Calculated properties

1. Sc2ZnVO6 [P1, triclinic]: HSE06 lattice parameter along the a axis 5.146 Å, b-axis lattice constant 5.195 Å, lattice parameter c 5.549 Å
2. ZnP2 (zinc diphosphide) [Pna21, orthorhombic]: BEEF-vdW (remark: doubtful: it includes the strain energy of another functional's geometry) formation energy per atom -0.25 eV atom⁻¹ [experiment: ZnP2 (phase not stated): formation enthalpy = -101.7 kJ/mol (298 K, relative to white phosphorus)]
3. Ca4AuAg2 [R-3m, rhombohedral], neutral calcium-site vacancy (5-fold site), 28-atom cell, from the pure elements: r2SCAN+SOC (remark: doubtful: it includes the strain energy of another functional's geometry) ΔE_f 1.39 eV
4. CdGa4Bi4S [Cm, monoclinic], gallium-site zinc (site 4 of 4), 1 in 12: HSE06 computed E_LUMO − E_HOMO 0.000 eV
5. ZrSiO4 [I41/amd]: PBEsol0 computed largest gap near E_F 7.154 eV, computed E_LUMO − E_HOMO 7.154 eV [experiment: band gap = 6.5 eV (body-centred tetragonal, approximate experimental value)]
6. Mo4SSe6Te [Pm, monoclinic], neutral molybdenum-site vacancy (site 4 of 4), 24-atom cell: rVV10 (remark: doubtful: the cell, or its vacuum, may be too small for this result) computed E_LUMO − E_HOMO 0.000 eV
7. Ti5NbIr6 [Immm, orthorhombic], (010) face, 10.5 Å film: LDA work function 4.06 eV
8. TaMo2Si4 [Amm2, orthorhombic]: PBEsol N(E) within ~0.4 eV of E_F 0.295 states/eV per atom, formation energy referenced to the I4/mmm phases of Mo3Si4 and Ta3Si4 -0.088 meV per atom
9. Cu2HfS2Se [C2/m, monoclinic], (001) face, 19.9 Å film: r2SCAN EA 3.87 eV
10. Ba2Zr3O8 [C2/m, monoclinic]: r2SCAN formation energy per atom -3.54 eV atom⁻¹
11. Mo3PdSe8 [R-3]: SevenNet-l3i5 (machine-learned potential) speed of sound (shear waves, polycrystal) 2.178 km s⁻¹, θ_D from elastic constants 268.4 K
12. Fe5Ni, slab model of the (010) surface, about 15 Å thick ({110} on the underlying cubic axes), with Cr for the outermost Fe: PBEsol (remark: doubtful) work function 4.03 eV
13. Sr4AuGa [P4/mmm, tetragonal], (110) face, 8.2 Å film: PBEsol (remark: doubtful) N(E) within ~0.2 eV of E_F 1.059 states/eV per atom
14. ScTa8 [I4/mmm, tetragonal]: HSE06 formation energy per atom 0.11 eV atom⁻¹
15. calcite-type titanium(III) borate, titanium-site manganese, 1 in 8: r2SCAN (remark: doubtful: the cells may differ in a second way, such as a distortion that only some of them made, so their differences needn't come from the stated change) ΔE_sub 0.84 eV
16. anti-NiAs-type niobium(III) nitride, niobium-site lead, 1 in 18: r2SCAN+SOC N(E) within ~0.4 eV of E_F 0.238 states/eV per atom